First-principles data

When the (110) facet of RuCo2Ni2Al5 (No. 99) (thickness t = 8.2 Å) is calculated with PBEsol, the E_vac − EF is 4.89 eV.
When a neutral Mo vacancy (site 1 of 4) in Mo4SSe2Te5 (Cm) (24-atom cell, from the pure elements) is calculated with LDA (remark: doubtful: it includes the strain energy of another functional's geometry), the formation energy is 3.35 eV.
We ran PBEsol+DMFT on the (100) facet of MnNi5 (No. 65) (thickness t = 5.2 Å) and found that its highest long-lived on-site d-electron moment in the paramagnetic (PM) phase is 3.955 μB and its max. d-shell μ_inst is 4.034 μB.
When PbO2 (No. 62) is calculated with HSE06 (remark: doubtful: the average over energy may be far from the value at the Fermi level itself, and can even change the other way), the density of states within about 0.4 eV of the Fermi energy is 0.145 states/eV per atom.
We ran HSE06 on P on the O site (PO) (3-fold site) in M-type LuTaO4 (substitution level 1/16) and found that its substitution energy E_sub is 7.77 eV.
When S on the Br site (SBr) in BeCu2Br4 (No. 121) (substitution level 1/20) is calculated with HSE06 (remark: doubtful: it includes the strain energy of another functional's geometry), the substitution energy E_sub is 1.26 eV.
We ran HSE06 on the (101) facet of Pd2Au2Al (No. 139) (thickness t = 8.6 Å) and found that its E_vac − EF is 4.46 eV.
When Ta6Nb5 (No. 12) is calculated with r2SCAN, the volume per atom is 18.0 Å3/atom.